Within LAK, PtTl₂ (No. 140) (r2SCAN-relaxed structure) is found to have a ρλ along the a axis at constant λ of 15.0 ×10⁻¹⁶ Ω m², a product of bulk resistivity and electron mean free path for current along c, with constant mean free path of 21.7 ×10⁻¹⁶ Ω m² and a ρ·λ (constant-MFP model, with ρ taken as 3/Tr σ) of 16.7 ×10⁻¹⁶ Ω m². Within r2SCAN, LaMg₂Pd (No. 63) (DFT-r2SCAN optimised structure, a0 < c0 < b0) is found to have a ρλ along the a axis at constant λ of 14.2 ×10⁻¹⁶ Ω m², a product of bulk resistivity and electron mean free path for current along b, with constant mean free path of 41.8 ×10⁻¹⁶ Ω m², a product of bulk resistivity and electron mean free path for current along c, with constant mean free path of 21.8 ×10⁻¹⁶ Ω m² and a ρ·λ (constant-MFP model, with ρ taken as 3/Tr σ) of 21.4 ×10⁻¹⁶ Ω m². Ga₁₂PdY₄ (No. 229) (r2SCAN-relaxed structure) was studied in HSE06, where its product of bulk resistivity and electron mean free path, ρ₀λ, for constant mean free path equals 26.8 ×10⁻¹⁶ Ω m². Within HSE06, D022 vanadium trialuminide (No. 139) (r2SCAN-relaxed structure) (remark: its Fermi surface is small, so slight doping could change this greatly) is found to have a ρλ along the a axis at constant λ of 199 ×10⁻¹⁶ Ω m², a product of bulk resistivity and electron mean free path for current along c, with constant mean free path of 111 ×10⁻¹⁶ Ω m² and a ρ·λ (constant-MFP model, with ρ taken as 3/Tr σ) of 158 ×10⁻¹⁶ Ω m². La7Ir3 (P63mc) (r2SCAN structure) was studied in PBEsol, where its ρλ along the a axis at constant λ equals 34.0 ×10⁻¹⁶ Ω m², its product of bulk resistivity and electron mean free path for current along c, with constant mean free path equals 20.5 ×10⁻¹⁶ Ω m² and its ρ·λ (constant-MFP model, with ρ taken as 3/Tr σ) equals 27.9 ×10⁻¹⁶ Ω m². Within r2SCAN + spin-orbit coupling, PtSnSr (No. 62) (geometry optimized at the r²SCAN level, axis convention b < a < c) is found to have a ρλ along the a axis at constant λ of 33.3 ×10⁻¹⁶ Ω m², a product of bulk resistivity and electron mean free path for current along b, with constant mean free path of 19.8 ×10⁻¹⁶ Ω m², a product of bulk resistivity and electron mean free path for current along c, with constant mean free path of 24.9 ×10⁻¹⁶ Ω m² and a ρ·λ (constant-MFP model, with ρ taken as 3/Tr σ) of 24.9 ×10⁻¹⁶ Ω m². Be₁₇Nb₂ (No. 166) (r2SCAN-relaxed structure) was studied in HSE06, where its ρλ along the a axis at constant λ equals 15.8 ×10⁻¹⁶ Ω m², its product of bulk resistivity and electron mean free path for current along c, with constant mean free path equals 14.1 ×10⁻¹⁶ Ω m² and its ρ·λ (constant-MFP model, with ρ taken as 3/Tr σ) equals 15.2 ×10⁻¹⁶ Ω m². rock-salt yttrium arsenide (No. 225) (r2SCAN-relaxed structure) was studied in HSE06, where its product of bulk resistivity and electron mean free path, ρ₀λ, for constant mean free path equals 128 ×10⁻¹⁶ Ω m².